HSE06 ΔSCF on r2SCAN+rVV10 geometries predicts that a surface As atom (bonded to 3 Ga, and to Ti of the adsorbate; 0.3 Å below the adsorbate-free surface's top heavy atom) beside the adsorbed product of the step TiCl4 → TiCl3* + Cl* on bare GaAs(110) surface (adsorption density 0.74 nm⁻²) (remark: its lab check passed, but had no case like this; the product may have lower forms) has a binding energy offset of the arsenic 3d5/2 photoemission peak from the substrate's own peak of 0.32 eV.